| formula | symmetry | case | method | remark | mean electron effective mass [electron masses] |
|---|---|---|---|---|---|
| As1 In1 Mg2 N4 | Pmn2₁, orthorhombic | - | DFT (r2SCAN) | - | 0.21 |
| Bi5 Sb1 Se3 Te6 | Cm, monoclinic | - | DFT (LDA) | doubtful: the gap is so narrow that the bands may be inverted | 0.10 |
| B2 Ba2 Ca1 S6 | C2/m, monoclinic | - | DFT (PBEsol) | - | 0.78 |
| K2 O4 P1 Tl1 | I4̄2m, tetragonal | - | DFT (r2SCAN) | - | 1.02 |
| InSiS3 | C2/m | - | r²SCAN+rVV10 | - | 0.45 |
| AsNbO4 | P-1 | - | HISS+SOC | - | 2.15 |
| ordered W₀.₂Mo₀.₈S₀.₈Se₁.₂ | Cm, monoclinic | two-dimensional crystal, 2 layers | DFT (r2SCAN) | - | 0.47 |
| In2TeSe | P63mc | sheet, 2 layers | HSE06+D3 | - | 0.17 |
| Rb4Na2BiAs | C2/m | - | DFT (r2SCAN) | - | 0.11 |
| ordered MgAl₀.₅Ga₁.₅Te₄ | C2, monoclinic | - | DFT (LDA) | - | 0.17 |
| ordered Li₃AcAs₁.₅P₀.₅ | Cm, monoclinic | - | DFT (PBEsol) | doubtful | 0.25 |
| Cu3TaSSe3 | R3m | - | DFT (PBEsol) | - | 1.11 |